DFT results

## molybdenum (110) surface with an ordered (2×1) oxygen adlayer in three-fold hollows at half-monolayer coverage, reaction [C4H9S]* + HfCl4 → Cl* + [C4H9S]HfCl3 at a full inhibitor layer of butanethiol (bound by BuSH → C4H9S* + ½ H2; 5.0 per nm²), 1.82 nm² cell, gas at 10 Pa
transition-state theory on r2SCAN+rVV10 results
remark: not checked against measurements; from a constrained structure, not a true saddle; the products lie above the transition state; the top may be a constrained point on the way into the layer; with estimated vibrations
common logarithm of the net per-site reaction rate in s⁻¹ at 150 °C, competition from other reactions ignored: -9.9
common logarithm of the net per-site reaction rate in s⁻¹ at 250 °C, competition from other reactions ignored: -8.0
common logarithm of the net per-site reaction rate in s⁻¹ at 350 °C, competition from other reactions ignored: -6.7

## bare W(110), reaction Hf(NMe2)4 → C8H23HfN4* + H* (by C-H scission; Hf(NMe2)4 = tetrakis(dimethylamido)hafnium) at a full inhibitor layer of octylphosphonic acid (bound by OctPO3H2 → PC8H18O3* + ½ H2; 5.4 per nm²), 1.48 nm² cell, gas at 10 Pa
transition-state theory on rev-vdW-DF2//r2SCAN+rVV10 results
remark: not checked against measurements; a surface atom is drawn up, over an unknown barrier; from a constrained structure, not a true saddle; its electronic state is in doubt; the final products' energy is unknown; with estimated vibrations
common logarithm of the net per-site reaction rate in s⁻¹ at 150 °C, competition from other reactions ignored: -160.6
common logarithm of the net per-site reaction rate in s⁻¹ at 250 °C, competition from other reactions ignored: -131.2
common logarithm of the net per-site reaction rate in s⁻¹ at 350 °C, competition from other reactions ignored: -111.2

## amorphous WO3 slab with a surface OH density of 4.1 per nm², modeling the native oxide on tungsten, reaction O-H* + HfCl4 → O-HfCl3* + HCl at a full inhibitor layer of trimethoxy(propyl)silane (bound by Si(nPr)(OMe)3 + H* → SiC5H13O2* + CH4O; 2.0 per nm²), less one molecule per cell,, 1.46 nm² cell, gas at 10 Pa
transition-state theory on ωB97M-V//r2SCAN+rVV10 results
remark: not checked against measurements; an unconfirmed saddle; one patch of a glass that a learned potential made; other bonds change too; with estimated vibrations
common logarithm of the net per-site reaction rate in s⁻¹ at 150 °C, competition from other reactions ignored: -4.9
common logarithm of the net per-site reaction rate in s⁻¹ at 250 °C, competition from other reactions ignored: -1.5
common logarithm of the net per-site reaction rate in s⁻¹ at 350 °C, competition from other reactions ignored: 0.7

## amorphous HfO2 with 6.7 OH/nm², reaction [C5H7O2]* + Hf(MeCp)2Me2 → Me* + [C5H7O2]Hf(MeCp)2Me* (Hf(MeCp)2Me2 = dimethylbis(methylcyclopentadienyl)hafnium) at a full inhibitor layer of acetylacetone (enol) (bound by Hacac + OH* → C5H7O2* + H2O; 3.3 per nm²), less one molecule per cell,, 1.19 nm² cell, gas at 10 Pa
transition-state theory on ωB97M-V//r2SCAN+rVV10 results
remark: not checked against measurements; an unconfirmed saddle; one patch of a glass that a learned potential made; the product can fall back, so it assumes a further step that takes 1 s; with estimated vibrations
common logarithm of the net per-site reaction rate in s⁻¹ at 150 °C, competition from other reactions ignored: -20.7
common logarithm of the net per-site reaction rate in s⁻¹ at 250 °C, competition from other reactions ignored: -19.6
common logarithm of the net per-site reaction rate in s⁻¹ at 350 °C, competition from other reactions ignored: -19.1

## Si0.5Ge0.5(100)-(2×1):H (1 H per dimer atom), reaction Ge-H* + MoO2Cl2 → Ge-(MoO2Cl2·H)*, 1.22 nm² cell, gas at 10 Pa
transition-state theory on r2SCAN+rVV10 results
remark: this method missed its lab check on sticking probabilities; one random arrangement of the alloy; the product can fall back, so it assumes a further step that takes 1 s; with estimated vibrations
common logarithm of the net per-site reaction rate in s⁻¹ at 150 °C, competition from other reactions ignored: -12.2
common logarithm of the net per-site reaction rate in s⁻¹ at 250 °C, competition from other reactions ignored: -12.4
common logarithm of the net per-site reaction rate in s⁻¹ at 350 °C, competition from other reactions ignored: -12.6
common logarithm of the net per-site reaction rate in s⁻¹ at 450 °C, competition from other reactions ignored: -12.7

## clean (0001) facet of Ru, reaction HfCp(NMe2)3 → C11H22HfN3* + H* (by C-H scission; HfCp(NMe2)3 = (cyclopentadienyl)tris(dimethylamido)hafnium) at a full inhibitor layer of octylphosphonic acid (bound by OctPO3H2 → PC8H18O3* + ½ H2; 5.7 per nm²), 1.57 nm² cell, gas at 10 Pa
transition-state theory on r2SCAN+rVV10 results
remark: not checked against measurements; a structure isn't fully relaxed; a surface atom is drawn up, over an unknown barrier; from a constrained structure, not a true saddle; the final products' energy is unknown; with estimated vibrations
common logarithm of the net per-site reaction rate in s⁻¹ at 150 °C, competition from other reactions ignored: -107.1
common logarithm of the net per-site reaction rate in s⁻¹ at 250 °C, competition from other reactions ignored: -88.0
common logarithm of the net per-site reaction rate in s⁻¹ at 350 °C, competition from other reactions ignored: -74.9

## pristine TiN(100), reaction Mo(CO)6 → Mo(CO)5* + CO* at a full inhibitor layer of ethanethiol (bound by EtSH → C2H5S* + ½ H2; 5.0 per nm²), 1.78 nm² cell, gas at 10 Pa
transition-state theory on r2SCAN+rVV10 results
remark: not checked against measurements; its electronic state is in doubt; the product can fall back, so it assumes a further step that takes 1 s; with estimated vibrations
common logarithm of the net per-site reaction rate in s⁻¹ at 150 °C, competition from other reactions ignored: -23.4
common logarithm of the net per-site reaction rate in s⁻¹ at 250 °C, competition from other reactions ignored: -21.1
common logarithm of the net per-site reaction rate in s⁻¹ at 350 °C, competition from other reactions ignored: -20.2

## a-SiO2/O-Co(C5H5)* with 4.1 OH nm⁻², formed via O-H* + CoCp2 → O-Co(C5H5)* + CpH, reaction Co(C5H5)* + H2 → CoH* + CpH, 1.45 nm² cell, gas at 10 Pa
transition-state theory on rev-vdW-DF2//r2SCAN+rVV10 results
remark: not checked against measurements; a spin crossing wasn't calculated; one patch of a glass that a learned potential made; the precursor's own reaction is doubtful; the product can fall back, so it assumes a further step that takes 1 s; the slab has a lower form
common logarithm of the net per-site reaction rate in s⁻¹ at 150 °C, competition from other reactions ignored: -9.6
common logarithm of the net per-site reaction rate in s⁻¹ at 250 °C, competition from other reactions ignored: -9.9
common logarithm of the net per-site reaction rate in s⁻¹ at 350 °C, competition from other reactions ignored: -9.9
common logarithm of the net per-site reaction rate in s⁻¹ at 450 °C, competition from other reactions ignored: -8.0

## clean (111) facet of Cu, reaction [C6H6N]* + Hf(MeCp)2Me(OMe) → Me* + [C6H6N]Hf(MeCp)2(OMe) (Hf(MeCp)2Me(OMe) = methoxo(methyl)bis(methylcyclopentadienyl)hafnium) at a full inhibitor layer of aniline (bound by aniline → C6H6N* + ½ H2; 5.4 per nm²), less one molecule per cell,, 1.48 nm² cell, gas at 10 Pa
transition-state theory on r2SCAN+rVV10 results
remark: not checked against measurements; a surface atom is drawn up, over an unknown barrier; from a constrained structure, not a true saddle; the separated products may be too high; the top may be a constrained point on the way into the layer; with estimated vibrations
common logarithm of the net per-site reaction rate in s⁻¹ at 150 °C, competition from other reactions ignored: -24.3
common logarithm of the net per-site reaction rate in s⁻¹ at 250 °C, competition from other reactions ignored: -20.3
common logarithm of the net per-site reaction rate in s⁻¹ at 350 °C, competition from other reactions ignored: -17.6

## 4H-SiC(0001) surface with one OH group bonded to each topmost Si, reaction O-H* + Ru(PhEt)(Et-chd) → O-Ru(Et-chd)(PhEt·H)* (Ru(PhEt)(Et-chd) = (1-ethyl-1,4-cyclohexadiene)(ethylbenzene)ruthenium), 0.98 nm² cell, gas at 10 Pa
transition-state theory on HSE06-D3(BJ)//r2SCAN+rVV10 results
remark: r2SCAN+rVV10 missed its lab check on sticking probabilities; a lower path may exist; crowded by its periodic images; on the hexagonally stacked one of this polytype's two terraces; the product can fall back, so it assumes a further step that takes 1 s; with estimated vibrations
common logarithm of the net per-site reaction rate in s⁻¹ at 150 °C, competition from other reactions ignored: -25.7
common logarithm of the net per-site reaction rate in s⁻¹ at 250 °C, competition from other reactions ignored: -23.7
common logarithm of the net per-site reaction rate in s⁻¹ at 350 °C, competition from other reactions ignored: -22.3
common logarithm of the net per-site reaction rate in s⁻¹ at 450 °C, competition from other reactions ignored: -21.3

## clean (0001) facet of Co, reaction Ru(tmm)(CO)3 → C7H5O3Ru* + H* (by C-H scission; Ru(tmm)(CO)3 = tricarbonyl(trimethylenemethane)ruthenium) at a full inhibitor layer of butanal (bound by butanal → C4H7O* + ½ H2; 6.1 per nm²), less one molecule per cell,, 1.47 nm² cell, gas at 10 Pa
transition-state theory on rev-vdW-DF2//r2SCAN+rVV10 results
remark: not checked against measurements; an unconfirmed saddle; assumes that the H is carried off; the inhibitors move aside, over an unknown barrier; the reference layer relaxed to a lower form; the top may be a constrained point on the way into the layer; with estimated vibrations
common logarithm of the net per-site reaction rate in s⁻¹ at 150 °C, competition from other reactions ignored: -20.5
common logarithm of the net per-site reaction rate in s⁻¹ at 250 °C, competition from other reactions ignored: -16.8
common logarithm of the net per-site reaction rate in s⁻¹ at 350 °C, competition from other reactions ignored: -14.3

## Ru(0001) surface covered by disordered RuO2 with 3.8 OH/nm² (Ru native-oxide model), reaction Ru(EtCp)2 → C14H17Ru* + H* (by C-H scission; Ru(EtCp)2 = bis(ethylcyclopentadienyl)ruthenium) at a full inhibitor layer of butylphosphonic acid (bound by BuPO3H2 + OH* → PC4H10O3* + H2O; 3.8 per nm²), less one molecule per cell,, 1.57 nm² cell, gas at 10 Pa
transition-state theory on rev-vdW-DF2//r2SCAN+rVV10 results
remark: not checked against measurements; a higher saddle may lie on the way; an unconfirmed saddle; its electronic state is in doubt; one patch of a glass that a learned potential made; the product can fall back, so it assumes a further step that takes 1 s; the reference layer relaxed to a lower form; with estimated vibrations
common logarithm of the net per-site reaction rate in s⁻¹ at 150 °C, competition from other reactions ignored: -31.2
common logarithm of the net per-site reaction rate in s⁻¹ at 250 °C, competition from other reactions ignored: -28.1
common logarithm of the net per-site reaction rate in s⁻¹ at 350 °C, competition from other reactions ignored: -25.9